DFT results

Crystal & Case & Functional & Remark & Result \\
\hline
the reaction Ru(C6H6)* + O* → Ru* + cyclo[CH(O)CHCHCHCHCH]* on Ru(10-15) & - & harmonic transition-state theory on rev-vdW-DF2 & this method missed its lab check on barriers; the saddle is only one stage's, and another may be higher; DFT didn't follow the whole path & log10 of the site-normalized forward rate constant in s⁻¹ at unit coverages, 200 °C -11.9; log10 of the site-normalized forward rate constant in s⁻¹ at unit coverages, 300 °C -7.7; log10 of the site-normalized forward rate constant in s⁻¹ at unit coverages, 400 °C -4.8; log10 of the reverse rate constant in s⁻¹ at 300 °C, per site at unit coverages 6.8 \\
NiSi2(111) surface reaction SiIN(C(CH3)(NCH(CH3)2))(CH(CH3)2) → iPr-amd + SiI (Si termination, all species adsorbed) & iPr-amd: N,N'-diisopropylacetamidinate & harmonic transition-state theory on optB88-vdW//rev-vdW-DF2 & the same calculation in rev-vdW-DF2 missed its lab check on barriers; the surface itself rearranges; a lower path, on which other bonds change too, may exist & 200 °C forward rate constant, log10(k/s⁻¹) 3.7; 300 °C forward rate constant, log10(k/s⁻¹) 5.4; 400 °C forward rate constant, log10(k/s⁻¹) 6.6; log10 of the reverse rate constant in s⁻¹ at 300 °C, per site at unit coverages 3.5 \\
dissociation of adsorbed AlClF into adsorbed AlF and Cl on the Al/Rh-terminated RhAl(110) surface & - & harmonic transition-state theory on RPBE//rev-vdW-DF2 & - & 200 °C forward rate constant, log10(k/s⁻¹) 9.3; 300 °C forward rate constant, log10(k/s⁻¹) 10.0; 400 °C forward rate constant, log10(k/s⁻¹) 10.4; log10 of the reverse rate constant in s⁻¹ at 300 °C, per site at unit coverages 11.3 \\
the reaction BCl2* → BCl* + Cl* on Rh(111) & - & harmonic transition-state theory on rev-vdW-DF2 & this method missed its lab check on barriers & 200 °C forward rate constant, log10(k/s⁻¹) 11.2; 300 °C forward rate constant, log10(k/s⁻¹) 11.5; 400 °C forward rate constant, log10(k/s⁻¹) 11.8; log10 of the reverse rate constant in s⁻¹ at 300 °C, per site at unit coverages 3.8 \\
elementary step Ir(C2H4)2* → Ir(C2H4)* + C2H4* on Si-terminated IrSi(011) (b < a < c setting) & - & harmonic transition-state theory on optB88-vdW//rev-vdW-DF2 & the same calculation in rev-vdW-DF2 missed its lab check on barriers; only an estimate, as no saddle converged & 200 °C forward rate constant, log10(k/s⁻¹) 3.8; 300 °C forward rate constant, log10(k/s⁻¹) 5.8; 400 °C forward rate constant, log10(k/s⁻¹) 7.3; log10 of the reverse rate constant in s⁻¹ at 300 °C, per site at unit coverages 6.8 \\
reaction Al(iPr-amd)(CH3)2* → Al(CH3)2* + iPr-amd* on Al-terminated θ-CuAl2(001) & iPr-amd: N,N'-diisopropylacetamidinate & harmonic transition-state theory on rev-vdW-DF2 & this method missed its lab check on barriers & 200 °C forward rate constant, log10(k/s⁻¹) 10.8; 300 °C forward rate constant, log10(k/s⁻¹) 11.4; 400 °C forward rate constant, log10(k/s⁻¹) 11.8; log10 of the reverse rate constant in s⁻¹ at 300 °C, per site at unit coverages 8.4; base-10 logarithm of the reactive sticking coefficient at 300 °C -2.2 \\
dissociation of adsorbed CH3O into adsorbed HCHO and H on the Ni/Si-terminated NiSi(111) surface & - & harmonic transition-state theory on rev-vdW-DF2 & this method missed its lab check on barriers & 200 °C forward rate constant, log10(k/s⁻¹) -2.8; 300 °C forward rate constant, log10(k/s⁻¹) -0.2; 400 °C forward rate constant, log10(k/s⁻¹) 1.7; log10 of the reverse rate constant in s⁻¹ at 300 °C, per site at unit coverages -0.9 \\
reaction Sc(MeCp)2* → Sc(cyclo[C(CH2)CHCHCHCH])(MeCp)* + H* on Sc/Si-terminated ScSi(010) (axes c < a < b) & - & harmonic transition-state theory on rev-vdW-DF2 & this method missed its lab check on barriers; the barrier may be too low, as DFT didn't follow the whole path & 200 °C forward rate constant, log10(k/s⁻¹) 1.5; 300 °C forward rate constant, log10(k/s⁻¹) 3.5; 400 °C forward rate constant, log10(k/s⁻¹) 4.9; log10 of the reverse rate constant in s⁻¹ at 300 °C, per site at unit coverages 3.5 \\
reaction step Ta(NH3)F(ad) → Ta(NH2)(HF)(ad) over ε-TaN(10-11) with nitrogen termination & - & harmonic transition-state theory on optB88-vdW//rev-vdW-DF2 & the same calculation in rev-vdW-DF2 missed its lab check on barriers & 200 °C forward rate constant, log10(k/s⁻¹) -7.4; 300 °C forward rate constant, log10(k/s⁻¹) -3.7; 400 °C forward rate constant, log10(k/s⁻¹) -1.0; lg(k_rev/s⁻¹) at 300 °C 9.7 \\
N(CH3)2 group transfer from adsorbed Al(N(CH3)2)F2 to the Al-terminated Al3Ta(110) surface leaving adsorbed AlF2 & - & harmonic transition-state theory on rev-vdW-DF2 & this method missed its lab check on barriers & 200 °C forward rate constant, log10(k/s⁻¹) 1.8; 300 °C forward rate constant, log10(k/s⁻¹) 3.8; 400 °C forward rate constant, log10(k/s⁻¹) 5.2; log10 of the reverse rate constant in s⁻¹ at 300 °C, per site at unit coverages 9.5; base-10 logarithm of the reactive sticking coefficient at 300 °C 0.0 \\
reaction W(CH3NCH2)* → W* + CH3NCH2* on Si-terminated tetragonal WSi2(112) & - & harmonic transition-state theory on RPBE//rev-vdW-DF2 & an earlier saddle may be higher & 200 °C forward rate constant, log10(k/s⁻¹) -4.4; 300 °C forward rate constant, log10(k/s⁻¹) -1.3; 400 °C forward rate constant, log10(k/s⁻¹) 0.9 \\
the reaction Ti(CH3CH(CH3)OH)(CH3CH(CH3)O)3(NH)* → Ti(CH3CH(CH3)O)3(NH)* + CH3CH(CH3)OH* on N/Ti-terminated TiN(100) & - & harmonic transition-state theory on RPBE//rev-vdW-DF2 & - & 200 °C forward rate constant, log10(k/s⁻¹) 11.7; 300 °C forward rate constant, log10(k/s⁻¹) 12.0; 400 °C forward rate constant, log10(k/s⁻¹) 12.2; log10 of the reverse rate constant in s⁻¹ at 300 °C, per site at unit coverages 8.8 \\
BN* + * → B* + N* on Si-terminated NbSi2(10-12), with * a surface site & - & harmonic transition-state theory on rev-vdW-DF2 & this method missed its lab check on barriers; the surface itself rearranges & 200 °C forward rate constant, log10(k/s⁻¹) 3.4; 300 °C forward rate constant, log10(k/s⁻¹) 5.1; 400 °C forward rate constant, log10(k/s⁻¹) 6.3; log10 of the reverse rate constant in s⁻¹ at 300 °C, per site at unit coverages 4.4 \\
reaction C2H6* → C2H5* + H* on Ru/Si-terminated CsCl-type RuSi(110) & - & harmonic transition-state theory on r2SCAN+rVV10//rev-vdW-DF2 & the same calculation in rev-vdW-DF2 missed its lab check on barriers & 200 °C forward rate constant, log10(k/s⁻¹) 1.9; 300 °C forward rate constant, log10(k/s⁻¹) 3.6; 400 °C forward rate constant, log10(k/s⁻¹) 4.8; log10 of the reverse rate constant in s⁻¹ at 300 °C, per site at unit coverages 8.9; base-10 logarithm of the reactive sticking coefficient at 300 °C -8.1 \\
C2H2(ads) → 2 CH(ads) on IrAl(110) with Al/Ir termination & - & harmonic transition-state theory on RPBE//rev-vdW-DF2 & - & 200 °C forward rate constant, log10(k/s⁻¹) -7.7; 300 °C forward rate constant, log10(k/s⁻¹) -4.1; 400 °C forward rate constant, log10(k/s⁻¹) -1.5; log10 of the reverse rate constant in s⁻¹ at 300 °C, per site at unit coverages 3.4; base-10 logarithm of the reactive sticking coefficient at 300 °C -3.5 \\
bond scission in adsorbed CH3CHCH3 yielding CH3CCH3* + H* on the Si/Ti-terminated (131) plane of the C54 polymorph of TiSi2 (Miller indices for a < b < c) & - & harmonic transition-state theory on r2SCAN+rVV10//rev-vdW-DF2 & the same calculation in rev-vdW-DF2 missed its lab check on barriers & 200 °C forward rate constant, log10(k/s⁻¹) 5.4; 300 °C forward rate constant, log10(k/s⁻¹) 6.7; 400 °C forward rate constant, log10(k/s⁻¹) 7.6; log10 of the reverse rate constant in s⁻¹ at 300 °C, per site at unit coverages 7.8 \\
reaction Ir(acac)(CO)2* → Ir(CH3C(O)CC(CH3)O)(CO)2* + H* on Ir(111) precovered with 2.5 acac per nm² & 1.61 nm² cell, acac: acetylacetonate & harmonic transition-state theory on rev-vdW-DF2 & this method missed its lab check on clean surfaces' barriers; may be too fast, as any rise to the separated fragments isn't counted & 200 °C forward rate constant, log10(k/s⁻¹) 4.6; 300 °C forward rate constant, log10(k/s⁻¹) 5.9; 400 °C forward rate constant, log10(k/s⁻¹) 6.8; log₁₀ of the reaction probability per gas-surface collision at 300 °C, without blocking by the layer -1.5 \\
dissociation of adsorbed AlH2(N(CH3)3) into adsorbed AlH2 and adsorbed N(CH3)3 on Cu(111) & - & harmonic transition-state theory on optB88-vdW//rev-vdW-DF2 & the same calculation in rev-vdW-DF2 missed its lab check on barriers & 200 °C forward rate constant, log10(k/s⁻¹) 5.8; 300 °C forward rate constant, log10(k/s⁻¹) 7.2; 400 °C forward rate constant, log10(k/s⁻¹) 8.1; log10 of the reverse rate constant in s⁻¹ at 300 °C, per site at unit coverages 10.2 \\
SiO* → O* + Si* on Si-terminated tetragonal MoSi2(112) & - & harmonic transition-state theory on rev-vdW-DF2 & this method missed its lab check on barriers; the surface itself rearranges & 200 °C forward rate constant, log10(k/s⁻¹) 3.8; 300 °C forward rate constant, log10(k/s⁻¹) 5.3; 400 °C forward rate constant, log10(k/s⁻¹) 6.4 \\
the reaction SiClOCH3* → CH3O* + SiCl* on Si-terminated TaSi2(10-12) & - & harmonic transition-state theory on rev-vdW-DF2 & this method missed its lab check on barriers & 200 °C forward rate constant, log10(k/s⁻¹) 12.3; 300 °C forward rate constant, log10(k/s⁻¹) 12.4; 400 °C forward rate constant, log10(k/s⁻¹) 12.5; log10 of the reverse rate constant in s⁻¹ at 300 °C, per site at unit coverages 8.1 \\
the reaction NH* + O* → OH* + N* on Co(0001) & - & harmonic transition-state theory on RPBE//rev-vdW-DF2 & - & log10 of the site-normalized forward rate constant in s⁻¹ at unit coverages, 200 °C -1.1; log10 of the site-normalized forward rate constant in s⁻¹ at unit coverages, 300 °C 1.4; log10 of the site-normalized forward rate constant in s⁻¹ at unit coverages, 400 °C 3.1; log10 of the reverse rate constant in s⁻¹ at 300 °C, per site at unit coverages 4.9 \\
elementary step CCHCHC* + O* → CCHCC* + OH* on Mo(110) & - & harmonic transition-state theory on rev-vdW-DF2 & this method missed its lab check on barriers & log10 of the site-normalized forward rate constant in s⁻¹ at unit coverages, 200 °C -9.3; log10 of the site-normalized forward rate constant in s⁻¹ at unit coverages, 300 °C -5.4; log10 of the site-normalized forward rate constant in s⁻¹ at unit coverages, 400 °C -2.6; log10 of the reverse rate constant in s⁻¹ at 300 °C, per site at unit coverages 3.9 \\
SiH3Cl_ad → SiH3_ad + Cl_ad on PtSi (011) (Si-terminated, axes b < a < c) & - & harmonic transition-state theory on rev-vdW-DF2 & this method missed its lab check on barriers & 200 °C forward rate constant, log10(k/s⁻¹) 7.3; 300 °C forward rate constant, log10(k/s⁻¹) 8.1; 400 °C forward rate constant, log10(k/s⁻¹) 8.6; log10 of the reverse rate constant in s⁻¹ at 300 °C, per site at unit coverages -3.4; base-10 logarithm of the reactive sticking coefficient at 300 °C -4.4 \\
cleavage of surface-bound HF into adsorbed F and H atoms on the Al-terminated (110) facet of γ-TiAl & - & harmonic transition-state theory on optB88-vdW//rev-vdW-DF2 & the same calculation in rev-vdW-DF2 missed its lab check on barriers & 200 °C forward rate constant, log10(k/s⁻¹) 10.5; 300 °C forward rate constant, log10(k/s⁻¹) 10.7; 400 °C forward rate constant, log10(k/s⁻¹) 10.8; log10 of the reverse rate constant in s⁻¹ at 300 °C, per site at unit coverages -4.1; base-10 logarithm of the reactive sticking coefficient at 300 °C -0.8 \\
Al(CH3)3I* dissociation to Al(CH3)2I* + CH3* on Al3Ti(110)-Al & - & harmonic transition-state theory on r2SCAN+rVV10//rev-vdW-DF2 & the same calculation in rev-vdW-DF2 missed its lab check on barriers; only an estimate, as no saddle converged & 200 °C forward rate constant, log10(k/s⁻¹) 8.6; 300 °C forward rate constant, log10(k/s⁻¹) 9.4; 400 °C forward rate constant, log10(k/s⁻¹) 10.0 \\
CH2C(C)CH2* dissociation to CH2CCH2* + C* on β-Mo2N(001) (Mo/N termination) & - & harmonic transition-state theory on r2SCAN+rVV10//rev-vdW-DF2 & the same calculation in rev-vdW-DF2 missed its lab check on barriers & 200 °C forward rate constant, log10(k/s⁻¹) -7.5; 300 °C forward rate constant, log10(k/s⁻¹) -3.8; 400 °C forward rate constant, log10(k/s⁻¹) -1.2; log10 of the reverse rate constant in s⁻¹ at 300 °C, per site at unit coverages -7.4 \\
the reaction Al(N(CH3)2)2(iPr-amd)* → Al(N(CH3)2)(iPr-amd)* + N(CH3)2* on Al/Ni-terminated NiAl(110) & iPr-amd: N,N'-diisopropylacetamidinate & harmonic transition-state theory on optB88-vdW//rev-vdW-DF2 & the same calculation in rev-vdW-DF2 missed its lab check on barriers & 200 °C forward rate constant, log10(k/s⁻¹) 9.0; 300 °C forward rate constant, log10(k/s⁻¹) 9.5; 400 °C forward rate constant, log10(k/s⁻¹) 9.9; log10 of the reverse rate constant in s⁻¹ at 300 °C, per site at unit coverages 6.3; base-10 logarithm of the reactive sticking coefficient at 300 °C 0.0 \\
dissociation of adsorbed CHCCH into adsorbed CHCC and H on the Co/Si-terminated CoSi2(110) surface & - & harmonic transition-state theory on r2SCAN+rVV10//rev-vdW-DF2 & the same calculation in rev-vdW-DF2 missed its lab check on barriers & 200 °C forward rate constant, log10(k/s⁻¹) 6.6; 300 °C forward rate constant, log10(k/s⁻¹) 7.8; 400 °C forward rate constant, log10(k/s⁻¹) 8.7; log10 of the reverse rate constant in s⁻¹ at 300 °C, per site at unit coverages 6.1 \\
reaction Hf(N(CH3)2)2N* + H* → Hf(N(CH3)2)N* + HN(CH3)2* on Hf/N-terminated HfN(100) & - & harmonic transition-state theory on r2SCAN+rVV10//rev-vdW-DF2 & the same calculation in rev-vdW-DF2 missed its lab check on barriers; the program warned about an electronic state; the saddle is only one stage's, and another may be higher; a much lower path may exist; DFT didn't follow the whole path & log10 of the site-normalized forward rate constant in s⁻¹ at unit coverages, 200 °C -16.6; log10 of the site-normalized forward rate constant in s⁻¹ at unit coverages, 300 °C -11.4; log10 of the site-normalized forward rate constant in s⁻¹ at unit coverages, 400 °C -7.7; log10 of the reverse rate constant in s⁻¹ at 300 °C, per site at unit coverages 4.9 \\
the reaction RhF6* + SiCl3* → RhF5* + SiCl3F* on Si-terminated MnP-type RhSi(011) (axes b < a < c) & - & harmonic transition-state theory on RPBE//rev-vdW-DF2 & no saddle, as the path falls straight to the products; further bonds break past the saddle & log10 of the site-normalized forward rate constant in s⁻¹ at unit coverages, 200 °C -3.0; log10 of the site-normalized forward rate constant in s⁻¹ at unit coverages, 300 °C -0.4; log10 of the site-normalized forward rate constant in s⁻¹ at unit coverages, 400 °C 1.4; log10 of the reverse rate constant in s⁻¹ at 300 °C, per site at unit coverages -14.9 \\
reaction Ti(CH3NCH2)(N(CH3)2)* → Ti(N(CH3)2)* + CH3NCH2* on Si-terminated TiSi(210) (axes b < c < a) & - & harmonic transition-state theory on r2SCAN+rVV10//rev-vdW-DF2 & the same calculation in rev-vdW-DF2 missed its lab check on barriers; the saddle has no imaginary mode on a rigid slab & 200 °C forward rate constant, log10(k/s⁻¹) -2.2; 300 °C forward rate constant, log10(k/s⁻¹) 0.4; 400 °C forward rate constant, log10(k/s⁻¹) 2.3; log10 of the reverse rate constant in s⁻¹ at 300 °C, per site at unit coverages 9.7 \\
dissociation of adsorbed CHNH2 into adsorbed CNH2 and H on the Si/Ti-terminated Ti5Si3(0001) surface & - & harmonic transition-state theory on rev-vdW-DF2 & this method missed its lab check on barriers; the program warned about an electronic state & 200 °C forward rate constant, log10(k/s⁻¹) 6.4; 300 °C forward rate constant, log10(k/s⁻¹) 7.6; 400 °C forward rate constant, log10(k/s⁻¹) 8.5; log10 of the reverse rate constant in s⁻¹ at 300 °C, per site at unit coverages -1.3 \\